1. GdCrS₃ [Pnma]: r2SCAN shifted to the HSE06 gap calculated onset energy in excess of the band gap Eg 0.69 eV, energy at which direct absorption first reaches 10 per micrometre 2.10 eV, direct optical absorption coefficient α at λ = 589 nm 10 per μm, photovoltaic efficiency limit of a 0.5 μm film from direct optical transitions 17.7 %
2. RuAl₃ [P4₂/mnm]: r2SCAN shifted to the HSE06 gap calculated onset energy in excess of the band gap Eg 0.87 eV, energy at which direct absorption first reaches 10 per micrometre 1.44 eV, direct optical absorption coefficient α at λ = 589 nm 36 per μm, photovoltaic efficiency limit of a 0.5 μm film from direct optical transitions 6.8 %
3. GaIrS [Pmn21]: r2SCAN shifted to the HSE06 gap+SOC calculated onset energy in excess of the band gap Eg 0.20 eV, energy at which direct absorption first reaches 10 per micrometre 1.70 eV, direct optical absorption coefficient α at λ = 589 nm 27 per μm, photovoltaic efficiency limit of a 0.5 μm film from direct optical transitions 26.2 %
4. Li3Ho3ZrS8 [R-3m]: r2SCAN shifted to the HSE06 gap (remark: 4f levels left out) calculated onset energy in excess of the band gap Eg 0.33 eV, energy at which direct absorption first reaches 10 per micrometre 3.48 eV, direct optical absorption coefficient α at λ = 589 nm 0.00 per μm, photovoltaic efficiency limit of a 0.5 μm film from direct optical transitions 7.0 %
5. NpBr₄Cl₂ [P-1]: r2SCAN+rVV10 shifted to the HSE06 gap calculated onset energy in excess of the band gap Eg 0.04 eV, energy at which direct absorption first reaches 10 per micrometre 1.98 eV, direct optical absorption coefficient α at λ = 589 nm 27 per μm, photovoltaic efficiency limit of a 0.5 μm film from direct optical transitions 26.5 %
6. BiV₅O₁₀ [C2/m]: r2SCAN+U shifted to the HSE06 gap calculated onset energy in excess of the band gap Eg 0.02 eV, energy at which direct absorption first reaches 10 per micrometre 1.25 eV, direct optical absorption coefficient α at λ = 589 nm 26 per μm, photovoltaic efficiency limit of a 0.5 μm film from direct optical transitions 30.0 %
7. K₂Cu₂PdCl₆ [C2/m]: r2SCAN+rVV10 shifted to the HSE06 gap calculated onset energy in excess of the band gap Eg 0.13 eV, energy at which direct absorption first reaches 10 per micrometre 2.14 eV, direct optical absorption coefficient α at λ = 589 nm 4.3 per μm, photovoltaic efficiency limit of a 0.5 μm film from direct optical transitions 21.9 %
8. Ca3PtP2 [Pnma]: r2SCAN shifted to the HSE06 gap calculated onset energy in excess of the band gap Eg 0.17 eV, energy at which direct absorption first reaches 10 per micrometre 1.52 eV, direct optical absorption coefficient α at λ = 589 nm 24 per μm, photovoltaic efficiency limit of a 0.5 μm film from direct optical transitions 10.7 %